Calculated properties

1. SnSi4C5 (#160), biaxially strained by -1.5% in the (0001) plane: DFT-PBEsol lattice parameter a 3.126 Å, lattice parameter c 39.36 Å, volumetric mass density 4.355 g/cm^3, average nearest-neighbour interatomic distance 1.895 Å, shortest Si nearest-neighbour distance 1.844 Å, largest Si–ligand distance in the first coordination shell 1.911 Å
2. Ta2O5 (#139), at 10 GPa: DFT-PBEsol lattice parameter a 5.219 Å, lattice parameter c 9.097 Å, volumetric mass density 5.923 g/cm^3, average nearest-neighbour interatomic distance 1.871 Å, shortest Ta nearest-neighbour distance 1.839 Å, largest Ta–ligand distance in the first coordination shell 1.896 Å [lab value: Ta2O5 (L (β), orthorhombic, P21212) at ambient pressure: density 8.31 g/cm³ (11-fold superstructure cell, X-ray density)]
3. Ga4Pt4YLa (#99), biaxially strained by +1% in the (001) plane: DFT-PBEsol lattice parameter a 4.197 Å, lattice parameter c 10.54 Å, volumetric mass density 11.51 g/cm^3, average nearest-neighbour interatomic distance 2.624 Å, shortest Ga nearest-neighbour distance 2.407 Å, largest Ga–ligand distance in the first coordination shell 2.549 Å
4. α-Si3N4 (#159), biaxially strained by +1% in the (0001) plane: DFT-PBEsol lattice parameter a 7.851 Å, lattice parameter c 5.603 Å, volumetric mass density 3.115 g/cm^3, average nearest-neighbour interatomic distance 1.738 Å, shortest Si nearest-neighbour distance 1.731 Å, largest Si–ligand distance in the first coordination shell 1.758 Å [lab value: unstrained Si3N4 (trigonal, P31c): density 3.17 g/cm³; unstrained Si3N4 (α, P31c): a = 7.748, c = 5.617 Å (polycrystal, X-ray diffraction)]
5. Zn2VSc (#123), without spin polarization: DFT-PBEsol lattice parameter a 3.099 Å, lattice parameter c 6.398 Å, volumetric mass density 6.124 g/cm^3, average nearest-neighbour interatomic distance 2.669 Å
6. Pb2SbVO6 (#38): DFT-PBE lattice parameter a 7.657 Å, cell length b 6.237 Å, volumetric mass density 5.848 g/cm^3, average nearest-neighbour interatomic distance 1.938 Å, shortest V nearest-neighbour distance 1.698 Å, largest V–ligand distance in the first coordination shell 1.770 Å
7. GeSiCSn (Pmm2): DFT-PBE lattice parameter a 3.267 Å, cell length b 4.007 Å, lattice parameter c 5.640 Å, volumetric mass density 5.206 g/cm^3, average nearest-neighbour interatomic distance 2.133 Å
8. MgCdSn2Se4 (Cmmm): DFT-PBE lattice parameter a 8.293 Å, cell length b 11.72 Å, lattice parameter c 4.145 Å, volumetric mass density 5.690 g/cm^3, average nearest-neighbour interatomic distance 2.897 Å, shortest Mg nearest-neighbour distance 2.856 Å
9. NiPtGeSi (#31): DFT-PBEsol lattice parameter a 3.550 Å, cell length b 5.426 Å, lattice parameter c 5.859 Å, volumetric mass density 10.43 g/cm^3, average nearest-neighbour interatomic distance 2.365 Å
10. WTiO5 (#38), biaxially strained by -1.5% in the (100) plane: DFT-PBE lattice parameter a 3.794 Å, cell length b 3.768 Å, lattice parameter c 12.65 Å, volumetric mass density 5.724 g/cm^3, average nearest-neighbour interatomic distance 1.884 Å, shortest W nearest-neighbour distance 1.809 Å
11. Al3As2Sb (#156), biaxially strained by -1% in the (0001) plane: DFT-r2SCAN lattice parameter a 4.080 Å, lattice parameter c 20.49 Å, volumetric mass density 3.964 g/cm^3, average nearest-neighbour interatomic distance 2.498 Å, shortest Sb nearest-neighbour distance 2.581 Å, largest Sb–ligand distance in the first coordination shell 2.666 Å
12. Zr2AlCuO6 (#25), at 5 GPa: DFT-PBEsol lattice parameter a 3.318 Å, cell length b 9.065 Å, lattice parameter c 3.969 Å, volumetric mass density 5.133 g/cm^3, average nearest-neighbour interatomic distance 1.923 Å, average distance from the Cu site to its 8 nearest neighbors 2.477 Å